Compound	Space group	Method	Remark	Energy of mixing from TiCoPtAl and TiRuPtAl in the I-4m2 structure [meV/atom]
Ti2CoRuPt2Al2	C222	LDA	doubtful: it includes the strain energy of another functional's geometry	32.21